compound, symmetry, system, measured, method, result
AsPtSb, No. 62, -, -, LDA, ρ 10.21 g/cm^3; energy above the lowest-energy combination of other phases 161 meV per atom; N(EF) 0.25 per eV per atom
CoCu2Ga7, P4/mnc, -, -, r²SCAN, ρ 7.66 g/cm^3; energy above the lowest-energy combination of other phases 54 meV per atom; cohesive energy Ec 3.32 eV/atom; N(EF) 0.27 per eV per atom
AlO6Ta2, No. 136, -, -, r²SCAN, ρ 8.36 g/cm^3; energy above the lowest-energy combination of other phases 34 meV per atom; cohesive energy Ec 7.13 eV/atom
hexagonal beryllium nitride, -, -, "density 2.71 g/cm³ (β, hexagonal, theoretical density)", r²SCAN+rVV10, ρ 2.70 g/cm^3; energy above the lowest-energy combination of other phases 31 meV per atom
AlAu2Hf, No. 225, -, -, PBEsol, ρ 14.23 g/cm^3; energy above the lowest-energy combination of other phases 33 meV per atom; N(EF) 0.28 per eV per atom
Ag2In2S3Se, No. 5, -, -, r²SCAN+rVV10, ρ 5.15 g/cm^3; energy above the lowest-energy combination of other phases 7 meV per atom; cohesive energy Ec 3.48 eV/atom
As4Ca2GeLi2Zn, No. 12, -, -, r²SCAN, ρ 4.19 g/cm^3; energy above the lowest-energy combination of other phases 11 meV per atom; cohesive energy Ec 3.25 eV/atom; N(EF) 0.02 per eV per atom
C2MgN2Zr3, No. 166, -, -, r²SCAN, ρ 5.91 g/cm^3; energy above the lowest-energy combination of other phases 51 meV per atom; cohesive energy Ec 6.71 eV/atom; N(EF) 0.09 per eV per atom
AcC2Ni, No. 129, -, -, r²SCAN, ρ 8.90 g/cm^3; energy above the lowest-energy combination of other phases 257 meV per atom; cohesive energy Ec 5.83 eV/atom; N(EF) 0.31 per eV per atom
Ge3Mn7O20, No. 8, -, -, r²SCAN, ρ 4.18 g/cm^3; energy above the lowest-energy combination of other phases 46 meV per atom; cohesive energy Ec 4.94 eV/atom
Si4Ti3Zr2, No. 62, -, -, r²SCAN, ρ 4.99 g/cm^3; energy above the lowest-energy combination of other phases 5 meV per atom; cohesive energy Ec 5.86 eV/atom; N(EF) 0.50 per eV per atom
ScSiTi, No. 129, -, -, r²SCAN, ρ 3.68 g/cm^3; energy above the lowest-energy combination of other phases -21 meV per atom; N(EF) 0.61 per eV per atom
NaTl5Sr9O12, P31m, -, -, r²SCAN+rVV10, ρ 6.66 g/cm^3; cohesive energy Ec 4.70 eV/atom
Th2Ni2In, Cmmm, -, -, r²SCAN, ρ 10.48 g/cm^3; energy above the lowest-energy combination of other phases 13 meV per atom; cohesive energy Ec 5.23 eV/atom; N(EF) 0.75 per eV per atom
Cu2NaO12Ta4, No. 71, -, -, r²SCAN, ρ 8.12 g/cm^3; cohesive energy Ec 6.50 eV/atom; N(EF) 0.259 per eV per atom
CrNbO4, I41md, -, -, r²SCAN+U, ρ 5.30 g/cm^3; energy above the lowest-energy combination of other phases 8 meV per atom
AlGaH3NSe3, No. 4, -, -, rev-vdW-DF2, ρ 3.65 g/cm^3; energy above the lowest-energy combination of other phases -34 meV per atom
Hf8N16PrSc7, No. 12, -, -, r²SCAN, ρ 9.24 g/cm^3; energy above the lowest-energy combination of other phases 37 meV per atom; N(EF) 0.21 per eV per atom
YAgS2, Pnma, -, -, r²SCAN, ρ 4.75 g/cm^3; energy above the lowest-energy combination of other phases -14 meV per atom; cohesive energy Ec 4.79 eV/atom
HfS3Sn, No. 62, -, "density 5.578 g/cm³ (orthorhombic, calculated from X-ray cell)", r²SCAN+rVV10, ρ 5.52 g/cm^3; energy above the lowest-energy combination of other phases -12 meV per atom; cohesive energy Ec 5.18 eV/atom
Sr16Hf7GeO32, P2/m, no spin, -, PBE0, ρ 6.43 g/cm^3
Ba4Sb3, No. 220, -, -, r²SCAN+rVV10, ρ 5.33 g/cm^3; energy above the lowest-energy combination of other phases 31 meV per atom; cohesive energy Ec 3.75 eV/atom; N(EF) 1.10 per eV per atom
Lu2Nb3N, P4/nmm, -, -, r²SCAN, ρ 9.85 g/cm^3; energy above the lowest-energy combination of other phases 59 meV per atom; cohesive energy Ec 6.09 eV/atom; N(EF) 0.94 per eV per atom
rutile magnesium fluoride, No. 136, -, "density 3.2 g/cm³ (polycrystal, hot-pressed), cohesive energy 5.08 eV per atom", r²SCAN, ρ 3.18 g/cm^3; energy above the lowest-energy combination of other phases -3803 meV per atom; cohesive energy Ec 4.99 eV/atom